Calculated properties

rev-vdW-DF2//r2SCAN+rVV10 gives the reaction HCl(g) → Cl(surface) + 1/2 H2(g) on Ge(111) terminated with 1 ML Cl (one per top Ge atom) and carrying an extra 9.6 Cl/nm² (1.25 nm² surface cell) (remark: r2SCAN+rVV10 missed its lab check on metals; a rebuilt layer, which a real surface needn't reach) a mean reaction energy (from zero up to this coverage) of -0.25 eV.